First-principles data

HSE06 hybrid DFT predicts that the (10-11) surface of YNb3S6 in P63/mcm (ending in half a plane of Nb over S, S, Nb, S and Y, from the bulk band edges) has an ionization potential of 4.4 eV.
r2SCAN meta-GGA gives AgHg2GaS4(110) in I-42m, No. 121 (S termination above 2 Hg and, on the other side, AgGaS2 termination above S) a surface energy averaged over both terminations of 0.35 J/m2 and a mean surface stress (f_xx + f_yy)/2 (tension positive) of 0.4 N/m.
r2SCAN meta-GGA predicts that the (123) surface of Y3Ag3Ga8 in Immm (ending in Ga over Ga and YAgGa) has a surface energy σ of 1.0 J/m2.
HSE06 hybrid DFT predicts that an interstitial H atom in α-quartz GeO2 has a metastable donor level (+1/0) above E_v of 5.16 eV and a metastable donor level (+1/0) below E_c of 0.31 eV.